DFT results

Task: estimate the r²SCAN result for a substitutional rhodium impurity at the gallium site (RhGa) in GaInO4Zn in #160 (remark: the spin is unsure).
Answer: local moment on the Rh atom (charge 0, in its PAW sphere) 1.49 μB and local moment on the Rh atom (charge -1, in its PAW sphere) 0.79 μB